First-principles data

interstitial C at an asymmetric Σ75 (3 -4 0)/(2 -11 10) GB in fcc Cu, 52.2°, ML-potential energy ranking 2 of 70 (1 = lowest energy), solute loading 1.04 atoms per nm² by LAK + Landauer transport (remark: the same calculation in r2SCAN missed its lab check on pure metals' clean boundaries) -> solute-induced increase in specific grain boundary resistance 0.1 fΩ m², AR 0.302 fΩ m², mean electron reflectivity 26.1 %, ballistic Landauer conductance per unit area 0.8624 ×10¹⁵ S/m²
O at the (221)[1-10] Σ9 STGB of bcc Mo, interstitial impurity, 3.36 impurity atoms per nm² by PBEsol + Landauer transport (remark: the same calculation in r2SCAN missed its lab check on pure metals' clean boundaries; may not be converged) -> solute-induced increase in specific grain boundary resistance 0.19 fΩ m², AR 1.04 fΩ m², mean electron reflectivity 56.2 %, ballistic Landauer conductance per unit area 0.5422 ×10¹⁵ S/m²
silicon at the Σ5 [001](210) symmetrical tilt grain boundary in fcc rhodium, Rh-site substitution, solute areal density 6.19 nm⁻² by LAK + Landauer transport (remark: the same calculation in r2SCAN missed its lab check on pure metals' clean boundaries; the solute changed the boundary's structure; may not be converged) -> solute-induced increase in specific grain boundary resistance 0.188 fΩ m², AR 0.490 fΩ m², mean electron reflectivity 53.8 %, ballistic Landauer conductance per unit area 1.098 ×10¹⁵ S/m²
Cu substituting for Sc at the Σ5 (210)[001] symmetric tilt grain boundary in L12 Al3Sc, 0.89 solute atoms per nm² by r²SCAN + Landauer transport (remark: this method missed its lab check on pure metals' clean boundaries; may not be converged) -> solute-induced increase in specific grain boundary resistance 0.18 fΩ m², AR 1.72 fΩ m², mean electron reflectivity 49.8 %, ballistic Landauer conductance per unit area 0.2893 ×10¹⁵ S/m²